Simulation summary

beta-SnS [Cmcm], +2% biaxial strain in the (010) plane, other dimensions held by LMBJ -> average electron effective mass 0.27 m0 [measured: unstrained SnS (orthorhombic, Pnma): electron mass = 0.45 m_e (density-of-states)]
C$_{4}$H$_{8}$N$_{3}$O$_{4}$As [P1], pressure: 0.5 GPa by DFT (LDA) (remark: doubtful) -> average electron effective mass 4.54 m0
CsHgGaF6 [P312] by GLLB-SC -> average electron effective mass 1.06 m0
In2AlPAs2 [Pm], -1% uniaxial strain along [001] by DFT-PBEsol -> average electron effective mass 0.04 m0
CS2 [P42/mnm] by r²SCAN+D3(BJ) (remark: doubtful) -> average electron effective mass 1.51 m0
beta-PbO, uniaxially strained by +1.6% along [001] by GLLB-SC -> average electron effective mass 0.42 m0
AgYTe2 [I-42d] by DFT-PBEsol -> average electron effective mass 1.02 m0
Ga$_{2}$Al$_{5}$As$_{2}$Sb$_{5}$ [R3m] by DFT-PBEsol (remark: doubtful: the gap is so narrow that the bands may be inverted) -> average electron effective mass 0.07 m0
N-Nb$_{2}$O$_{5}$ [C2/m], ε$_{biax}$ = +2% in the (001) plane, all other strains zero by HISS -> average electron effective mass 0.79 m0 [measured: Nb2O5 (α): electron mass = 4 m_e (oxygen-deficient, n-type, Seebeck effect)]
CH$_{3}$Br [P2$_{1}$/c] by DFT (LDA) -> average electron effective mass 1.15 m0
K$_{2}$Sb$_{2}$SSe$_{3}$ [P1] by DFT-PBEsol -> average electron effective mass 0.36 m0
Al$_{2}$CuAgO$_{4}$ [P$\bar{6}$m2] by AK13 -> average electron effective mass 0.88 m0
Ag$_{4}$SiGeS$_{6}$ [Cm], pressure: 4 GPa by DFT (LDA) -> average electron effective mass 0.23 m0
AlP [F$\bar{4}$3m], fixed AlAs cell by DFT-r2SCAN -> average electron effective mass 0.34 m0
CsRbZnFeH$_{6}$ [P3m1] by optB88-vdW (remark: doubtful) -> average electron effective mass 1.77 m0
Na$_{3}$ClI$_{2}$ [Imm2] by TASK -> average electron effective mass 0.44 m0
Ge2SeTe [Pmn21], +1.2% biaxial strain in the (010) plane by DFT (LDA) (remark: doubtful) -> average electron effective mass 0.31 m0
Al$_{3}$SbO$_{7}$ [R3m], fixed Al$_{3}$PO$_{7}$ cell by PBEsol+D3(BJ) -> average electron effective mass 0.48 m0
CO$_{2}$ [Cmce], pressure: 2 GPa by DFT-HSE06 -> average electron effective mass 0.75 m0
NaInSe$_{2}$ [I$\bar{4}$2d] by r²SCAN+rVV10 -> average electron effective mass 0.24 m0
Ba5Bi2OTe [P4/mmm] by DFT-PBEsol -> average electron effective mass 0.16 m0
Te$_{2}$Se [P6$_{3}$mc], uniaxially strained by -1.5% along [0001] by TASK -> average electron effective mass 0.16 m0
BAs [P4$_{2}$/mnm] by GFN1-xTB (tight binding) -> average electron effective mass 0.47 m0
KHgN3O6 [R3] by BEEF-vdW -> average electron effective mass 0.42 m0
C$_{13}$H$_{10}$N$_{4}$Te$_{5}$ [C2], -1.5% (010) biaxial strain by rVV10 -> average electron effective mass 2.77 m0
Na2SnMoN4 [I-4] by r²SCAN-L -> average electron effective mass 0.52 m0
AgC2N3 [Pnma], at 4 GPa by DFT-r2SCAN -> average electron effective mass 0.70 m0
LiAlSnSe$_{4}$ [I$\bar{4}$] by DFT-r2SCAN (remark: doubtful) -> average electron effective mass 0.32 m0
Fr2KAlCl6 (francium potassium aluminum chloride) [Fm-3m] by SCAN -> average electron effective mass 0.41 m0
Si8H19AlCl2N2 [P21] by vdW-DF3-opt2 (remark: doubtful) -> average electron effective mass 2.79 m0
LiNbO$_{2}$ [P6$_{3}$/mmc], uniaxial ε_[11$\bar{2}$0] = -3.6%, ε$_{⊥}$ = 0 by TASK -> average electron effective mass 1.24 m0
AuNCO [Pm] by optB88-vdW -> average electron effective mass 0.62 m0